According to rev-vdW-DF2, the decomposition of adsorbed BHN(C(CH3)(NCH3))(CH3) to adsorbed N,N'-dimethylacetamidinate and adsorbed BH over Ir(111) (Me-amd: N,N'-dimethylacetamidinate) has a TS B···N distance (bond cleavage) of 2.09 Å, a magnitude of the imaginary vibrational wavenumber at the saddle point, slab kept rigid of 296 cm-1, a net Bader charge of the adsorbate at the transition state of 0.14 e and a change in forward activation energy on including zero-point energy of 0.02 eV.

At the ωB97M-V//r²SCAN+rVV10 level, the reaction O-H* + (O)2TaCl3* → (O)3TaCl2* + HCl (later ligand exchange; following O-H* + TaCl5 → O-TaCl4* + HCl and then O-H* + O-TaCl4* → (O)2TaCl3* + HCl; the grafted Ta is bonded to two O of the surface) on amorphous SiO2 with 4.1 OH per nm² (1.45 nm² cell) (remark: r2SCAN+rVV10 missed its lab check on barriers; may be largely strain; one patch of a glass that a learned potential made) shows a forward activation energy of 1.24 eV and a ΔE‡_rev (adsorbed products) of 0.62 eV.

According to optB88-vdW//PBE0-D3(BJ), the gas-phase reaction Cu(P(CH3)3)Cp → CuCp + P(CH3)3 (remark: not checked against measurements) has a ΔH_r(T = 298 K) of 232.6 kJ/mol.

According to r²SCAN+rVV10//rev-vdW-DF2, adsorbed Al(CH3CH(CH2)CH3)Br on Al3Sc(111) with mixed Al/Sc termination (remark: the same calculation in rev-vdW-DF2 missed its lab check) has an E_form using solid Al and HBr, CH4 and H2 gases as references of 0.18 eV.

At the HSE06 hybrid DFT level, wurtzite-type Al0.83Sc0.17N with yttrium substituted on 4.17% of the cation sites (stress-free, one quasi-random Al38Sc8Y2N48 cell) (remark: the same calculation in r2SCAN+rVV10 missed its lab check) shows a thickness-extensional coupling factor squared, k_t² of 12.8 %.

At the HSE06 on r²SCAN geometries level, an In atom (bonded to 5 O; 3.47 Å from the defect) at an O vacancy holding two H (charge 0; as two H on metals; the missing O was bonded to 2 In and 1 Ga; nearest metals Ga at 1.8 Å, In at 2.3 Å, In at 2.4 Å, Ga at 3.2 Å and Ga at 3.4 Å) in a-InGaZnO4 at a low density of 5.24 g/cm³ (remark: such values missed their lab check, which had only other elements; a learned potential made the glass) shows an indium-115 quadrupolar coupling C_Q of 196 MHz.

According to transition-state theory on ωB97M-V//PBE0-D3(BJ), the gas-phase reaction AlMe2(NMe2) → AlHMe2 + MeN=CH2 (remark: not checked against measurements; the saddle lies below the separated products) has a common logarithm of the unimolecular rate coefficient in the high-pressure limit (s⁻¹), 200 °C of -5.1, a common logarithm of the unimolecular rate coefficient in the high-pressure limit (s⁻¹), 300 °C of -1.9 and a common logarithm of the unimolecular rate coefficient in the high-pressure limit (s⁻¹), 400 °C of 0.4.

At the rev-vdW-DF2 level, the band of the symmetric Ge-B stretch of BH2 bonded to two Ge (one mode per cell) at the reacting site after the step B2H6(g) → BH3* + BH3(g) (at the two atoms of one dimer (bare Ge and bare Ge)) on otherwise H-covered Si(001)-2×1, with its top layer of Ge (2.4 nm² cell) (remark: the product may have lower forms) shows a harmonic frequency of 425 cm-1.

At the r²SCAN ΔSCF on HSE06 geometries level, a Si atom (bonded to 3 Si at 2.38 to 2.40 Å; 0.0 Å from the defect's centre; 0.6 Å into the Si from the interface) at a Si dangling bond (backed by three Si) (charge -1; 0.6 Å into the Si from the interface) in a stack of SiO2/Si(001) stack (structure 3) (remark: atoms' shifts narrowly missed their lab check; one small model of the interface; the frozen core made Si's shifts 12% too large in test molecules) shows a Si 2p binding energy shift with respect to the same atom without the defect of -1.55 eV.

According to HSE06 on r²SCAN geometries, Ge substituting for In at the I1 intrinsic stacking fault on (0001) in indium(III) nitride in P6_3mc (charge +1) (remark: not checked against measurements) has a dopant segregation energy at the site closest to the fault plane, taken from the side of the polar fault with the lower dopant energy, negative values meaning segregation is favored of 0.037 eV and a dopant segregation energy at the most favorable site near the fault, taken from the side of the polar fault with the lower dopant energy, negative values meaning segregation is favored of -0.003 eV.

According to scalar-relativistic MP2, the B–Ta pair (neutral atoms, isolated) (lowest electronic state found, relative to the separate atoms) (remark: not checked against measurements) has an interaction energy at a separation of 0.15 Å of 10708.4 eV, an interaction energy at a separation of 0.2 Å of 5892.1 eV, an interaction energy at a separation of 0.25 Å of 3574.6 eV, an interaction energy at a separation of 0.35 Å of 1579.5 eV, an interaction energy at a separation of 0.4 Å of 1097.3 eV and an interaction energy at a separation of 0.45 Å of 779.6 eV.

According to PBEsol ΔSCF on r²SCAN geometries, an arsenic-on-silicon substitution (As_{Si}) in beta-silicon nitride (charge -3, atom: As with 2 N at 1.94 to 1.95 Å and 1 Si at 2.39 Å, part of the defect) (remark: such values missed their lab check) has an As 3d binding energy minus that of arsenic substituting for silicon in charge state +1 of -5.66 eV.

According to rev-vdW-DF2, Ni2Zn11 in I-43m (remark: not checked against measurements) has an E_form of -0.15 eV per atom.

At the r2SCAN meta-GGA level, interstitial F in amorphous In-Ga-Zn oxide (In:Ga:Zn = 3:1:1) (at a site where it rests at charge -1 as a fluoride ion, with F bonded to In at 2.24 Å, In at 2.43 Å, In at 2.49 Å, Fermi level at the conduction band minimum, against ½F2) (remark: a learned potential made the glass; not checked against measurements; one site in one model) shows a defect formation energy E^f[X^q] for q = -1 of -2.94 eV.

According to HSE06 hybrid DFT, substitutional antimony (Sb_{C}) in diamond (carbon) (in its lowest form at each charge) has a ΔE_form at ε_vol = -1.5% (hydrostatic), q = +1, E_F at VBM of 742 meV, a ΔE_form at ε_vol = +1.5% (hydrostatic), q = +1, E_F at VBM of -723 meV, a ΔE_f at -2% biaxial strain in the (001) plane, lowest-energy defect orientation, q = +1, E_F = E_VBM of 1900 meV, a ΔE_f at +2% biaxial strain in the (001) plane, lowest-energy defect orientation, q = +1, E_F = E_VBM of -1429 meV, a change in defect formation energy at -1% strain under uniaxial stress along [110] for charge state +1, most favorable orientation, Fermi level at the VBM of 480 meV and a change in defect formation energy at +1% strain under uniaxial stress along [110] for charge state +1, most favorable orientation, Fermi level at the VBM of -360 meV.

According to r2SCAN meta-GGA, the Σ3(33-2)/(-1 -1 14)[1-10] asymmetric tilt GB in bcc W has a closest W-W approach of 2.54 Å.

According to scalar-relativistic ωB97M-V, the He–Ru pair (neutral atoms, isolated) (lowest electronic state found, classical scattering by the repulsive part of the potential, by centre-of-mass energy) (remark: not checked against measurements) has a transport cross-section σ_tr at E = 100 eV of 1.52 Å², a transport cross-section σ_tr at E = 300 eV of 0.795 Å², a transport cross-section σ_tr at E = 1000 eV of 0.331 Å² and a transport cross-section σ_tr at E = 3000 eV of 0.117 Å².

At the r²SCAN+rVV10 level, the reaction C5H9O2* → C4H9* + CO2 at a full inhibitor layer of pivalic acid (bound by tBuCOOH → C5H9O2* + ½ H2; 3.8 per nm²) on bare (0001) face of ruthenium (1.57 nm² cell) (remark: this method missed its lab check on layers' densities and losses; other bonds change too) shows a ΔE_r (products adsorbed on the surface) of 1.02 eV, an E_rxn, separated final state of 1.28 eV and a desorption energy of the gaseous by-product of 0.26 eV.

According to ωB97X-D3(BJ), the reactant complex of the gas-phase protolysis MoOCl4 + HCOOH → MoO(HCOO)Cl3 + HCl (singlet) has an entropy change from the isolated reactants at 298 K and 1 bar of -154.4 J/(mol K) and a total Hirshfeld charge of the reactant 1 fragment of -0.09 e.

According to scalar-relativistic LDA, the Ne–Os pair (neutral atoms, isolated) (lowest electronic state found, relative to the separate atoms) (remark: not checked against measurements) has an interaction energy at a separation of 0.6 Å of 601.2 eV, an interaction energy at a separation of 0.7 Å of 339.8 eV and an interaction energy at a separation of 0.8 Å of 202.3 eV.

According to RPBE on rev-vdW-DF2 geometries, single Rh atom on freestanding pristine monolayer 1H-NbS2 (remark: the same calculation in r2SCAN+rVV10 missed its lab check) has a binding strength at the deepest site, measured from the isolated atom (positive if bound) of 4.37 eV and a saddle-point energy for permeation relative to the free atom of -1.46 eV.

At the r2SCAN meta-GGA level, interstitial oxygen (O_{i}) in zinc-blende indium(III) phosphide (in the lowest form on its migration path) (remark: this method missed its lab check) shows a relaxation volume of the defect with charge 0 of 13.8 Å³.

At the rev-vdW-DF2 level, BrF3 on clean Cu(111) (coverage 1.14 per nm², reacted: split into Br (on Cu) and 3 × F (on Cu), 3 Br-F bonds opened) (remark: the same calculation in r2SCAN+rVV10 missed its lab check) shows a ΔE_ads, reactive, from the gas phase (exothermic < 0) of -7.04 eV.

According to ωB97M-V//ωB97X-D3(BJ), the gas-phase reaction HN(CH3)2 + cyclo[OSiH2OSiH2] → CH3N(CH3)SiH2OSiH2OH (second reactant: a molecular model of a siloxane ring of two Si; surface modeled: silica) (remark: not checked against measurements) has a Δ‡H at 298 K (singlet PES, referenced to separated reactants) of 3.9 kJ/mol.